Compound & Space group & System & Functional & Remark & Formation energy [eV] \\
\hline
Ru3BiO6 & R3 & neutral H interstitial (H(i)), 30 atoms per supercell, pure elements as reference & OFR2 & doubtful: it includes the strain energy of another functional's geometry & 0.2 \\
RuNb3 & P4/mmm & neutral Ru monovacancy (V(Ru)), ruthenium-rich, 32 atoms/cell & PET-MAD-S 1.6 (machine-learned potential) & - & 3.1 \\
Ga2CuIr2FeHf2 & P-4m2 & neutral Ir monovacancy (V(Ir)) (site 1 of 2), 32 atoms per supercell, pure elements as reference & PET-OMat-S (machine-learned potential) & - & 1.8 \\
Ir4Cu3O12 & Im-3 & neutral Ir interstitial, 38-atom cell, from the pure elements & DFT-r2SCAN & - & 3.1 \\
PtMgBa2O6 & Fm-3m & neutral Ba monovacancy (V(Ba)), 30 atoms per supercell, pure elements as reference & MACE-MPA-0 (machine-learned potential) & - & 8.1 \\
Sr2Zn3SnGe4 & P-4m2 & neutral Ge-on-Zn antisite (5-fold site), 30-atom cell, from the pure elements & MACE-MPA-0 (machine-learned potential) & - & 0.5 \\
AlIn5NP5 & Cm & neutral P monovacancy (V(P)) (site 3 of 5), 24 atoms per supercell, pure elements as reference & r2SCAN+D4 & - & 2.8 \\
ordered Mg0.375Cd0.375Zn0.25Se & P-4 & neutral Se monovacancy (V(Se)) (next to 2 Cd, 1 Mg and 1 Zn), 32 atoms per supercell, pure elements as reference & DFT-HSE06 & doubtful: it includes the strain energy of another functional's geometry & 3.1 \\
Nb2W2S5Te3 & P3m1 & neutral S-on-Te antisite (site 2 of 3), 36-atom cell, from the pure elements & MS-PBEl & doubtful: it includes the strain energy of another functional's geometry & -1.2 \\
IrLaSbO6 & P312 & neutral O interstitial (O(i)), 27 atoms per supercell, pure elements as reference & DFT-r2SCAN & - & 0.8 \\
La9ScSn2 & P4/mmm & neutral La vacancy (site 3 of 4), 24-atom cell, from the pure elements & r2SCAN+SOC & doubtful: it includes the strain energy of another functional's geometry & 1.0 \\
Co8Mo & I4/mmm & neutral N interstitial (N(i)), cobalt-rich, 27 atoms/cell & MACE-MPA-0 (machine-learned potential) & - & 0.3 \\
InSc5YN7 & R3m & neutral N monovacancy (V(N)) (site 2 of 7), 42 atoms per supercell, pure elements as reference & PET-OMat-S (machine-learned potential) & - & 3.6 \\
GaPd14V & P4/mmm & neutral Pd monovacancy (v(Pd)) (site 1 of 5), 32 atoms per supercell, pure elements as reference & DFT-PBEsol & - & 1.5 \\
Al5W2Ti & P4/mmm & neutral Ti monovacancy (V(Ti)), 32 atoms per supercell, pure elements as reference & N12 & doubtful: it includes the strain energy of another functional's geometry & 1.7 \\
Cd2OsC6N6 & P-31m & neutral N monovacancy (V(N)), 30 atoms per supercell, pure elements as reference & MACE-MPA-0+D3(BJ) (machine-learned potential) & - & 4.4 \\
PdLi2Sb & F-43m & neutral antisite Pd on the Li sublattice (Pd(Li)) (next to 4 Li and 4 Pd), 32 atoms per supercell, pure elements as reference & DFT-r2SCAN & - & 1.0 \\
La5Ge2Te & Fmmm & neutral Ge monovacancy (V(Ge)) (site 1 of 2), 32 atoms per supercell, pure elements as reference & DFT-HSE06 & doubtful: it includes the strain energy of another functional's geometry & 2.7 \\
Ga6AlP3As4 & Imm2 & neutral Ga vacancy (site 6 of 6), 28-atom cell, from the pure elements & DFT-HSE06 & doubtful: it includes the strain energy of another functional's geometry & 4.7 \\
RbSbTe2 & R-3m & neutral Te vacancy, 28-atom cell, from the pure elements & DFT-PBEsol & - & 1.9 \\
Zr2PdNiCu2Ga2 & P-4m2 & neutral Cu vacancy (8-fold site), 32-atom cell, from the pure elements & DFT-PBEsol & - & 0.0 \\
ordered Hf0.75Ti0.25N & P4/mmm & neutral N monovacancy (V(N)) (next to 2 Hf and 4 Ti), 32 atoms per supercell, pure elements as reference & DFT-HSE06 & doubtful: it includes the strain energy of another functional's geometry & 2.6 \\
GeNb2SiSb2 & P-4m2 & neutral Nb-on-Sb antisite, 24-atom cell, from the pure elements & DFT-PBEsol & - & 2.6 \\
HfZr3Se8 & R-3m & neutral Hf-on-Zr antisite, 24-atom cell, from the pure elements & PET-OMAD-S+D3(BJ) (machine-learned potential) & - & 0.1 \\
In2LaKCl6 & R3 & neutral Cl monovacancy (V(Cl)) (site 2 of 2), 30 atoms per supercell, pure elements as reference & DFT-PBEsol & - & 3.7 \\
ordered Mg0.5Cd0.5O & Pmmn & neutral O monovacancy (V(O)) (next to 2 Cd and 4 Mg), 32 atoms per supercell, pure elements as reference & optB86b-vdW & doubtful: it includes the strain energy of another functional's geometry & 4.6 \\
La3Ag2Al7 & R-3m & neutral La vacancy (20-fold site), 48-atom cell, from the pure elements & DFT-PBEsol & - & 3.5 \\
ordered Mg0.1Cd0.1Zn0.8Te & P1 & neutral Te monovacancy (V(Te)) (site 7 of 10), 40 atoms per supercell, pure elements as reference & DFT-HSE06 & doubtful: it includes the strain energy of another functional's geometry & 3.3 \\
ScHfPtPd & F-43m & neutral Pd vacancy, 32-atom cell, from the pure elements & DFT-HSE06 & doubtful: it includes the strain energy of another functional's geometry & 2.0 \\
Ta3Zr2Si4 & P2_1/c & neutral Ta monovacancy (V(Ta)) (14-fold site), 36 atoms per supercell, pure elements as reference & SevenNet-l3i5 (machine-learned potential) & - & 2.8 \\
Ti5W3Si8 & Pmm2 & neutral Ti monovacancy (V(Ti)) (site 3 of 3), 32 atoms per supercell, pure elements as reference & r2SCAN+D3(BJ) & - & 2.9 \\
Bi4AgPd3Sr2 & P-4m2 & neutral Pd monovacancy (V(Pd)) (5-fold site), 30 atoms per supercell, pure elements as reference & PET-MAD-S 1.6 (machine-learned potential) & - & 0.6 \\